Simulation summary

Q: What does r2SCAN give for Ti substituting for Co in MnCo2Ge in Fm-3m (1 in 16)?
A: The mean density of states in a window of roughly ±0.4 eV centred on EF is 0.368 states/eV per atom, the spin polarization near the Fermi level is 32.11 %, the total spin magnetic moment of the cell is 40.97 μB and the maximum local spin moment is 3.309 μB.

Q: What does v2-sregTM give for MgRh₂PdB in #10?
A: The mean density of states in a window of roughly ±0.4 eV centred on EF is 0.764 states/eV per atom.